Calculated properties

Task: estimate the r2SCAN+rVV10 result for Sn5Ge3Te4 (Cm).
Answer: calculated band gap 0.00 eV

Task: estimate the HSE result for a neutral Se vacancy (site 1 of 2) in Cd5ZnS2Se4 (P31m) (36-atom cell).
Answer: calculated largest spacing between adjacent energy levels near the Fermi level 2.269 eV and calculated highest occupied to lowest unoccupied eigenvalue gap 2.269 eV

Task: estimate the r²SCAN result for a neutral Pt interstitial in SrMg2PtGe (I4mm) (25-atom cell, from the pure elements).
Answer: E_f 0.07 eV

Q: What does HSE give for Ag incorporated on the Zr sublattice (Ag_Zr) in t-ZrO2 (on 1 of 8 sublattice sites)?
A: The lattice parameter c is 5.244 Å, the mean distance between the dopant and its 4 nearest neighbours is 2.057 Å and the relative change in volume per atom is 1.726 %.

Task: estimate the v2-sregTM result for MnRuP4 (P2/m, no. 10).
Answer: calculated band gap 0.00 eV

Q: What does PBEsol+D3 give for CaAgAuGeS2Se2 (C2, no. 5) (remark: doubtful: it includes the strain energy of another functional's geometry)?
A: The alloy formation enthalpy from the C2 parent compounds CaAu2GeS2Se2 and CaAg2GeS2Se2 is 8.661 meV/atom.

Task: estimate the r2SCAN+SOC result for Zn incorporated on the Al sublattice (Zn_Al) in CsCl-type CoAl (on 1 of 16 sublattice sites).
Answer: substitutional energy 1.10 eV

Q: What does r²SCAN give for VNbO4 (C2/m, no. 12)?
A: The density is 4.511 g/cm³, the average nearest-neighbor distance is 1.894 Å, the lattice constant a is 12.63 Å, the lattice parameter b is 3.821 Å, the lattice parameter c is 6.667 Å and the conventional-cell β is 107.9 deg.

Q: What does DD-r2SCANH give for CaCdV2O7 (C2)?
A: The calculated band gap is 5.81 eV.

Q: What does PBEsol+DMFT give for the (1 0 0) face of La2Mn2O3Se2 (I4/mmm, no. 139) (4.0 Å slab) (remark: not the ground state)?
A: The largest local d moment surviving at long times in the paramagnet is 4.806 μB and the maximum instantaneous local moment of a d shell is 4.827 μB.

Q: What does HISS give for the (1 0 0) face of LaRuGe (P4/nmm, no. 129) (4.3 Å slab)?
A: The DOS within ~0.2 eV of EF is 0.928 states/eV per atom.

Task: estimate the GGA-PBEsol result for Ba4Mg3Zn (P4/mmm, no. 123).
Answer: DOS within ~0.4 eV of EF 0.931 states/eV per atom